Calculated properties

HSE06+D3 gives HgInGaS4 [I-4] a volume per atom of 23.5 Å3/atom.
r2SCAN+rVV10 gives EuGe16Te31 [P1] a ΔE_f of -0.08 eV atom⁻¹.
r2SCAN predicts that La₃IrO₇ (lanthanum iridium oxide) [Cmcm] has a particle elongation (Gibbs–Wulff construction) of 1.05, a degree of flatness of the equilibrium particle shape of 1.06, a fractional area of the dominant set of symmetry-equivalent faces on the Wulff polyhedron of 36 %, a weighted surface energy of the Wulff shape of 1.03 J/m^2, an E_form (5 nm NP) of -2.738 eV atom⁻¹ and a Wulff crystal sphericity of 0.92.
HSE06 gives Ag₂₄(AsO₄)₇(PO₄) [R3] a computed band gap E_g of 1.48 eV.
r2SCANh gives GdCr₇N₁₆ (gadolinium chromium nitride) [P6̄m2] (remark: the magnetic order is undecided) a net magnetic moment μ of 0.18 Bohr magnetons per atom.
r2SCAN+rVV10 predicts that CsRbAgNbS₄ [C2/c] has an effective mass of electrons of 3.95 mₑ.
r2SCAN predicts that BaLaRuGeO [P4/nmm] (remark: the magnetic order is undecided) has a net magnetic moment μ of 0.09 Bohr magnetons per atom.
r2SCAN predicts that Ba₂AuAs (barium gold arsenide) [Fm3̄m] has a net magnetic moment μ of 0.00 Bohr magnetons per atom.
HSE06 gives Cd6SnSe4S4 [P-42m] a computed E_g^dir of 1.85 eV.
PBEsol predicts that the (0001) facet of SrScHf₂N₄ (strontium scandium hafnium nitride) [R3̄m] has an E_vac − E_F of 3.07 eV.
r2SCAN predicts that KWO₃F [P6̄] has a volume per atom of 16.0 Å3/atom.
r2SCAN predicts that ordered Hf₀.₇₅Ti₀.₂₅N [R3̄m] has a computed band gap E_g of 0.00 eV.
r2SCAN+rVV10 gives the ordered In₀.₅Al₀.₅As(110) surface [Pna2₁] a surface energy per unit area of 0.75 J/m^2.
r2SCAN gives Fe₂Ga intermetallic [Pnma] a ΔE_f of -0.10 eV atom⁻¹.
r2SCAN gives GdMg11TiSi11O36 [Pm] (remark: the magnetic order is undecided) a maximum atomic magnetic moment μ_max of 6.80 μ_B, a spontaneous magnetization of 0.14 T and an energy of the lowest non-ferromagnetic order relative to the ferromagnetic state of -6 meV per magnetic atom.
r2SCAN predicts that MgGa₂GeP₄ [Pc] has a G of 44 GPa and a Young's modulus E of 111 GPa.